First-principles data

Si on Hf's site near the interface of HfO2 on Si(001), Si(001)/a-HfO2, lower interface (#2), 2.9 Å into the HfO2, bonded to 6 O by hybrid DFT (HSE06) (remark: one site in one model) -> net spin moment (charge state 0) 0.00 μB, length of the Si atom's shortest bond, to O (charge state 0) 1.603 Å, intrinsic atomic orbital (IAO) charge of the Si atom (charge state 0) 1.74 e
amorphous Ga-Zn oxide (Ga:Zn = 1:2), Zn atom (bonded to 4 O at 1.92 to 2.22 Å), defect-free, quenched sample 6 by r²SCAN with semicore states (remark: such values missed their lab check; a learned potential made the glass) -> quadrupole coupling C_Q of ⁶⁷Zn 27.2 MHz